Calculated properties

- amorphous HfO₂ with 6.7 OH/nm², tris(cyclopentadienyl)lanthanum adsorbed on a full inhibitor layer of butanethiol (bound by BuSH + OH* → C4H9S* + H2O; 3.3 per nm²), less one molecule per cell,, in-plane cell area 1.19 nm², pressure of the gas 10 Pa: transition-state theory on HSE06-D3(BJ)//r2SCAN+rVV10 (remark: not checked against measurements; one patch of a glass that a learned potential made; with estimated vibrations) lg θeq for molecular adsorption at 250 °C, with no reactions considered -0.4